We ran transition-state theory with Eckart tunneling on PBE0-D3(BJ)//ωB97X-D3(BJ) on the gas-phase reaction MoOCl4 + HI → MoOCl3I + HCl (remark: the same calculation in ωB97M-V missed its lab check on rates) and found that its log10 of the high-pressure-limit rate constant (cm³ molecule⁻¹ s⁻¹) at 100 °C is -19.5, its log10 of the high-pressure-limit rate constant (cm³ molecule⁻¹ s⁻¹) at 200 °C is -18.1, its log10 of the high-pressure-limit rate constant (cm³ molecule⁻¹ s⁻¹) at 300 °C is -17.2 and its log10 of the high-pressure-limit rate constant (cm³ molecule⁻¹ s⁻¹) at 400 °C is -16.6.
When antipolar orthorhombic (Pbca) ZrO2 doped with 6.25 cat.% Al, charge-compensated by oxygen vacancies on 1.56% of the O sites (+2% biaxial strain relative to the polar phase's (001) plane, lowest-energy orientation for this phase, one Zr30Al2O63 SQS cell) is calculated with DFT (LDA) (remark: not checked against measurements), the calculated electronic band gap (counting any defect levels) is 3.6 eV.
When an In atom (with a share of the trapped electrons; neighbours O at 2.16, 2.18, 2.18 and 2.34 Å; nearest metal Zn at 2.57 Å; 2.91 Å from the defect) at interstitial H (charge -1; as a hydroxyl; nearest metals Ga at 2.4 Å, Zn at 2.5 Å, Ga at 2.7 Å, In at 2.9 Å and Zn at 3.0 Å) in low-density a-InGaZnO4 model with ρ = 5.53 g·cm⁻³ is calculated with LAK ΔSCF on r2SCAN geometries (remark: not checked against measurements; a learned potential made the glass; metals trap two of the electrons, and in HSE06 such forms are almost never as stable as charge +1; includes a lasting rearrangement of the glass; without the cell's charged background, about 0.2 eV higher per unit of positive charge), the In 3d core-level shift (CLS) from the mean In binding energy in the pristine film is -0.75 eV.
When aniline adsorbed on clean Rh(111) (0.99 nm² of surface per supercell) is calculated with RPBE//r2SCAN+rVV10 (remark: not checked against measurements; its electronic state is in doubt; r2SCAN+rVV10's magnetism here may be an artefact), the ΔE_ads for the molecularly adsorbed state (negative = stable) is -0.69 eV.
When the gas-phase reaction Ge(NMe2)2(OiPr)2 → Ge(NMe2)(OiPr)2 + NMe2 is calculated with ωB97M-V//PBE0-D3(BJ) (remark: not checked against measurements), the BDE_298 is 313.6 kJ mol⁻¹, the Gibbs free energy change of the reaction at 298 K and 1 bar is 251 kJ mol⁻¹, the Gibbs free energy change of the reaction at 500 K and 1 bar is 207 kJ mol⁻¹ and the Gibbs free energy change of the reaction at 700 K and 1 bar is 164 kJ mol⁻¹.
When an N atom (bonded to 2 C and Hf; accepting an H bond from O; one of 2 alike) of intact adsorbed HfCp(NMe2)3 on hydroxylated monoclinic HfO2(-111), with 2.3 terminal OH and 2.3 bridging OH per nm² (coverage 0.76 per nm²) is calculated with HSE06 ΔSCF on r2SCAN+rVV10 geometries (remark: its lab check passed, but had no case like this), the N 1s XPS binding energy referred to the vacuum level of the surface before adsorption and calibrated to a single measured peak is 403.17 eV.
When gaseous WO2Me (name: methyldioxotungsten) is calculated with r2SCAN-D4//ωB97X-D3(BJ) (remark: not checked against measurements), the vertical IE is 9.12 eV, the adiabatic ionisation potential (AIP) is 8.58 eV, the EA_vert is 1.53 eV, the electron affinity (adiabatic) is 1.70 eV and the negative-ion vertical detachment energy is 1.99 eV.
We ran DFT (r2SCAN) on Os on C's site in C [Fd-3m] (net spin 0 μB at charge 0 and 1 μB at charge -1) (remark: one charge would lose its carrier to a band; such energies were too low in their lab check) and found that its E_abs for electron photoemission to the conduction band from q = -1 (vertical) is 0.09 eV and its classical (Franck-Condon) emission energy for radiative hole capture at charge -1 is 4.27 eV.
When the reaction AlH(CH3)2* → AlH(CH3)* + CH3* on Al/Ni-terminated NiAl(110) precovered with 8.5 CO per nm² (0.94 nm² cell) is calculated with r2SCAN+rVV10//rev-vdW-DF2 (remark: the same calculation in rev-vdW-DF2 missed its lab check on clean surfaces' barriers; any barrier to entering the layer is left out), the transition-state energy relative to the gas-phase reactant is -0.48 eV.
When the etch step (*Si)GeCl3 → *SiCl + GeCl2(g) (GeCl2 leaving; once the site has reacted with 2 Cl2; Ge in place of the reacting Si atom) on dimer-reconstructed Si(100)-(2×1) surface with each dimer atom capped by one Cl (periodic surface cell, 1.18 nm² in area) is calculated with rev-vdW-DF2//r2SCAN+rVV10 (remark: r2SCAN+rVV10 missed its lab check on barriers; includes the strain of a crowded layer), the E_act relative to an intermediate state is 0.26 eV, the reverse barrier height referenced to the adsorbed products is 1.00 eV and the overall activation barrier including product desorption (maximum energy increase from any state to a subsequent one) is 0.32 eV.
When the Σ37 (743)[-111] symmetric tilt grain boundary in bcc Ta is calculated with RPBE (remark: the same calculation in r2SCAN missed its lab check; may depend on the cell's size), the grain-boundary energy, γGB is 0.803 J/m².
We ran r2SCAN+rVV10 on HfCl4 adsorbed on wurtzite CoO(0001) with 5.7 bridging OH per nm² (a model of native cobalt oxide) (1.40 nm² of surface per supercell) (remark: includes a rearrangement of the surface) and found that its nearest-neighbour distance from the molecule's Hf to surface O is 1.82 Å, its nearest-neighbour distance from the molecule's Cl to surface Co is 2.33 Å, its nearest-neighbour distance from the molecule's Cl to surface H is 2.20 Å, its relative lengthening of the molecule's most elongated Hf-Cl bond upon adsorption is 12 % and its Bader charge of the adsorbate is -0.29 e.
We ran harmonic transition-state theory on r2SCAN+rVV10//rev-vdW-DF2 on the reaction CoCl* → Co* + Cl* on Si-terminated CoSi2(111) precovered with 2.7 Co per nm² (1.12 nm² cell) (remark: the same calculation in rev-vdW-DF2 missed its lab check on clean surfaces' barriers; may include the slab's own magnetism; the program warned about an electronic state) and found that its log10 of the forward rate coefficient in s⁻¹ at 200 °C is 10.7, its log10 of the forward rate coefficient in s⁻¹ at 300 °C is 11.2, its log10 of the forward rate coefficient in s⁻¹ at 400 °C is 11.5 and its log10 kb (s⁻¹ per site, unit coverages) at 300 °C is 13.1.
When Si-site Zn in TiSi2 [Fddd, no. 70] is calculated with PBEsol on r2SCAN geometries (remark: not checked against measurements), the E_sol(Zn), μ_Zn = E_bulk(Zn), μ_Si = E_bulk(Si) is 1.30 eV.
We ran r2SCAN+rVV10 on an inhibitor layer of (diethylamino)trimethylsilane (bound by SiMe3(NEt2) → SiC7H18N* + ½ H2) on bare Ru(0001) (1.57 nm² cell, 0.6 molecules per nm²) (remark: a molecule has in effect broken) and found that its fractional surface coverage by the molecules' van der Waals spheres is 0.34, its diameter of the largest pinhole in the layer is 7.0 Å and its average layer height above the surface, taken at the molecules' uppermost atoms is 4.8 Å.
We ran ωB97M-V//PBE0-D3(BJ) on the gas-phase reaction Sn(OiPr)4 + HF → SnF(OiPr)3 + iPrOH (remark: not checked against measurements) and found that its ΔrH(298 K) is -24.1 kJ mol⁻¹, its Gibbs free energy change of the reaction at 298 K and 1 bar is -45 kJ mol⁻¹, its Gibbs free energy change of the reaction at 500 K and 1 bar is -60 kJ mol⁻¹ and its Gibbs free energy change of the reaction at 700 K and 1 bar is -76 kJ mol⁻¹.
When SiC [P6_3mc, no. 186] (4H, equibiaxial tensile strain in the (11-20) plane, out-of-plane stress relaxed) is calculated with DFT (r2SCAN), the Si-C bond length (most elongated bond) under a biaxial strain of 10% is 2.089 Å, the Si-C bond length (most elongated bond) under a biaxial strain of 12% is 2.139 Å, the Si-C bond length (most elongated bond) under a biaxial strain of 14% is 2.190 Å, the Si-C bond length (most elongated bond) under a biaxial strain of 16% is 2.244 Å, the Si-C bond length (most elongated bond) under a biaxial strain of 18% is 2.297 Å and the Si-C bond length (most elongated bond) under a biaxial strain of 20% is 2.349 Å.
When an In atom (neighbours O at 2.09, 2.11, 2.11, 2.19 and 2.19 Å; nearest metal Zn at 3.00 Å; 2.99 Å from the defect) at interstitial H (charge 0; as H on metal; nearest metals Zn at 1.7 Å, Zn at 1.8 Å, In at 3.0 Å, In at 3.1 Å and Zn at 3.2 Å) in amorphous oxide of In and Zn in the atomic ratio 1:1 is calculated with HSE06 on r2SCAN geometries (remark: a learned potential made the glass; the structure isn't a minimum in HSE06; this method's Ga and In couplings were 30 to 70% too small in two measured radicals; the isotropic part lacks core polarization; this form is never the stable one in HSE06), the ¹¹⁵In isotropic hyperfine coupling constant is -47.5 MHz, the principal value of A(¹¹⁵In) with the smallest magnitude is -46.1 MHz, the ¹¹⁵In A-tensor principal value (middle by absolute value) is -47.0 MHz and the ¹¹⁵In hyperfine coupling tensor principal component (largest in magnitude) is -49.6 MHz.
When a complex of Al-site Zn and an Al vacancy in α-Al2O3 (in the lowest-lying minimum on its diffusion path) is calculated with DFT-PBEsol (remark: the pair may not be bound; a rival form or path lies close; not checked against measurements), the charge-state -4 relaxation volume, Fermi level pinned to the valence band edge is 13.6 Å³ and the Ω_rel for q = -4 with EF at the conduction-band minimum is -19.2 Å³.
When an isolated pair of neutral Ag and Ba atoms (lowest electronic state found, relative to the separate atoms) is calculated with scalar-relativistic CCSD(T) (remark: not checked against measurements), the interatomic potential at 0.45 Å is 4792.6 eV, the interatomic potential at 0.5 Å is 3541.5 eV, the interatomic potential at 0.6 Å is 1988.7 eV, the interatomic potential at 0.7 Å is 1162.1 eV, the interatomic potential at 0.8 Å is 726.5 eV and the interatomic potential at 0.9 Å is 458.2 eV.
We ran DFT (r2SCAN) on C-site Ag in TiC [Fm-3m, no. 225] (remark: not checked against measurements) and found that its E_sol(Ag), μ_Ag = E_bulk(Ag), μC = E(diamond) is 5.23 eV.
When a 4-layer stack of H-MoTe2 in AbA BaB AcA CaC stacking (sites lettered from the bottom, anions in capitals) is calculated with optB86b-vdW (remark: not checked against measurements), the VBM relative to the vacuum level above is -4.975 eV and the E_CBM w.r.t. the vacuum above the top surface is -4.150 eV.
We ran HSE06-D3(BJ)//r2SCAN+rVV10 on the reaction O-[C5H13O2Si]* + Hf(NMe2)4 → O-Hf(NMe2)3* + [C5H13O2Si]NMe2 (Hf(NMe2)4 = tetrakis(dimethylamido)hafnium) at a full inhibitor layer of trimethoxy(propyl)silane (bound by Si(nPr)(OMe)3 + H* → SiC5H13O2* + CH4O; 2.0 per nm²), less one molecule per cell, on W native oxide, modeled as a-WO3 with 4.1 OH/nm² (1.46 nm² of surface per supercell) (remark: not checked against measurements; one patch of a glass that a learned potential made) and found that its reaction energy from the separated reactants to the adsorbed products is -0.41 eV.
When C2 adsorbed on N/Ti-terminated TiN(100) is calculated with rev-vdW-DF2, the smallest bond length between C of the adsorbate and Ti of the surface is 2.03 Å and the C–C bond length in the adsorbate is 1.27 Å.
We ran hybrid DFT (HSE06) on interstitial Mo in cubic SrTiO3 [Pm-3m] (remark: a lower state may be missing; less sure for a partly filled d or f shell; an unsure finite-size correction; the host's gap is unsure; this method missed its lab check) and found that its (+6/+5) charge transition level above the VBM is 1.57 eV and its (+6/+5) charge transition level below the CBM is 1.76 eV.
We ran one-shot HSE06 on r2SCAN+rVV10 orbitals and geometries on a self-supporting (100)-cut sheet of tetragonal anatase (I41/amd) TiO2 made up of 8 layers of cations (2×1 cell, with 2 × (O replaced by 2 F) on each face per 72 Å² cell) (remark: not checked against measurements; one-shot gaps come out too wide in this compound; the k-mesh can miss a band edge) and found that its bulk-referenced electron affinity (average of the two surfaces) is 5.32 eV.
We ran ωB97M-V//ωB97X-D3(BJ) on electron attachment to an isolated CF3CHFCHF2 molecule with dissociation into neutral CF3CHF and the CHF2⁻ anion (parent molecule: 1,1,1,2,3,3-hexafluoropropane) (remark: not checked against measurements) and found that its thermodynamic threshold energy at 0 K is 3.16 eV.
We ran HSE06-D3(BJ)//r2SCAN+rVV10 on the reaction O-H* + Ru(tmm)(CO)3 → O-Ru(CO)3(tmm·H)* (Ru(tmm)(CO)3 = tricarbonyl(trimethylenemethane)ruthenium) at a full inhibitor layer of butyl(dimethylamino)dimethylsilane (bound by SiMe2(nBu)(NMe2) + H* → SiC6H15* + C2H7N; 2.1 per nm²), less one molecule per cell, on amorphous SiO2 with 4.1 OH per nm² (1.45 nm² cell) (remark: not checked against measurements; from a constrained structure, not a true saddle; one patch of a glass that a learned potential made; the slab has a lower form) and found that its transition-state energy relative to the separated reactants is 0.71 eV, its activation barrier from the adsorbed state is 1.44 eV and its inhibitor-induced shift in transition-state energy (inhibited minus uninhibited surface, each at its best site) is 0.59 eV.
We ran r2SCAN+rVV10//rev-vdW-DF2 on Ir(Me-amd)(CO) adsorbed on Si-terminated IrSi(011) (axes b < a < c) (Me-amd: N,N'-dimethylacetamidinate) (remark: the same calculation in rev-vdW-DF2 missed its lab check) and found that its formation energy with Ir(s), CH4(g), NH3(g), H2O(g) and H2(g) as reference species is 4.48 eV.
We ran rev-vdW-DF2 + harmonic transition-state theory on O diffusion into the Al/Sc-terminated Al3Sc(111) surface (1.1 O atoms/nm², from the lowest-energy site within 2.15 Å below the surface to the lowest-energy site at a depth of 2.15–4.3 Å) (remark: not checked against measurements) and found that its lg(k/s⁻¹) at 200 °C is 8.2, its lg(k/s⁻¹) at 300 °C is 9.0 and its lg(k/s⁻¹) at 400 °C is 9.6.
We ran hybrid DFT (HSE06) on interstitial O in amorphous In-Ga-Zn oxide (In:Ga:Zn = 1:4:1) (mean over sites) (remark: a learned potential made the glass; not checked against measurements, and a related check on crystals missed) and found that its (0/−2) charge transition level above the VBM is 1.68 eV.
When a C atom (in C2H6N; bonded to 3 H and N; one of 2 alike) of the adsorbed product of the step SiMe3(NMe2) → SiMe3* + NMe2* on bare AlN(10-10) (coverage 1.08 per nm²) is calculated with PBEsol ΔSCF on r2SCAN+rVV10 geometries (remark: not checked against measurements; the product may have lower forms), the C 1s core-level shift (CLS) from the C site with 3 H and one N as nearest neighbors in an isolated DMATMS molecule is -1.19 eV.